Computed values

- (100)-oriented Pd2Pt5Mg surface in I4/mmm, film 5.8 angstroms in thickness: HSE12 work function 5.14 eV
- (100)-oriented Pt5Ir4 surface in I4/mmm, film 12.4 angstroms in thickness: hybrid DFT (HSE06) work function 5.19 eV
- (110)-oriented Nb2Ti2CN3 surface in P4mm, film 6.5 angstroms in thickness: DFT (r2SCAN) work function 2.93 eV
- (001)-oriented In2Ni2Sr surface in C2/m, film 9.6 angstroms in thickness: DFT-PBEsol work function 4.03 eV